## Cl-Ge(100) surface (2×1, 1 Cl on each dimer atom), etch step (*Ge)GeCl3 + HF(g) → *GeH + GeCl3F(g) (HF breaking the last Ge-Ge back bond; once the site has reacted with 2 Cl2), 1.28 nm² supercell
r2SCAN+rVV10 results
remark: includes the strain of a crowded layer
zero-point vibrational energy (ZPVE) correction to the pre-reaction adsorption energy: 0.05 eV

## AlN(10-10) with coadsorbed NH2 (one on each surface Al) and H (one on each surface N), etch step *Al + *NH2 + HCl(g) → *Al-Cl + NH3(g) (HCl turning NH2 into NH3; once the site has reacted with 1 HCl), 0.93 nm² supercell
r2SCAN+rVV10 results
zero-point vibrational energy (ZPVE) correction to the pre-reaction adsorption energy: 0.03 eV

## β-ZrF4(100), ligand transfer F* + TiCl4 → Cl* + TiFCl3, which hands Cl to a top Zr atom (originally bonded to 6 F; already with 2 Cl in place of as many F), 1.54 nm² cell
r2SCAN+rVV10 results
ΔZPE_ads (before reaction): 0.03 eV

## Si(100)-2×1 slab with the dangling bond of every dimer atom saturated by one H, reaction Si-H* + Cu(hfac)(vtms) → Si-Cu(vtms)* + Hhfac (ligand exchange on a hydrogen-ended surface; vtms = vinyltrimethylsilane), 1.18 nm² surface cell
r2SCAN+rVV10 results
ΔZPE of adsorption prior to reaction: -0.01 eV
change in zero-point energy from isolated reactants to isolated products: 0.08 eV

## ZnF2(110) with a single ZnF2 unit added, ligand transfer F* + Al(CH3)3 → CH3* + AlF(CH3)2, which hands CH3 to the added Zn atom (originally bonded to 5 F), surface unit cell of 1.65 nm²
r2SCAN+rVV10 results
ΔZPE_ads (before reaction): 0.02 eV

## fluorinated β-Ga2O3(010), with 11.6 F per nm², ligand transfer F* + SOCl2 → Cl* + SOFCl, which hands Cl to a top Ga atom (originally bonded to 3 F and 2 O), 1.37 nm² cell
r2SCAN+rVV10 results
remark: the surface is metastable, as it has a lower form
ΔZPE_ads (before reaction): 0.04 eV
zero-point vibrational energy correction to the overall reaction energy, separated reactants to separated products: 0.01 eV

## β-Si3N4(0001) terminated with 6.0 NH2 and 6.0 NH groups per nm², reaction N-H* + Mg(EtCp)2 → N-Mg(EtCp)* + EtCpH (first ligand exchange), 1.50 nm² surface cell
r2SCAN+rVV10 results
remark: a ligand has slipped in that state
ΔZPE of adsorption prior to reaction: 0.01 eV

## Si0.5Ge0.5(100) surface with OH on the Si atom and H on the Ge atom of every dimer, on alternating sides of the dimer row, etch step (*Ge)(*GeH)(*Si)Si(OH) + HBr(g) → (*Ge)(*Si)SiBr(OH) + *GeH2 (HBr breaking the Si-Ge dimer bond), target Si bound before the step to O at 1.66 Å, another Si at 2.36 Å and two Ge neighbours at 2.40 and 2.46 Å, 2.46 Å bond severed, in-plane cell area 1.22 nm²
r2SCAN+rVV10 results
remark: one random arrangement of the alloy
zero-point vibrational energy (ZPVE) correction to the pre-reaction adsorption energy: 0.04 eV
ΔZPE_rxn (separated reactants → product): 0.07 eV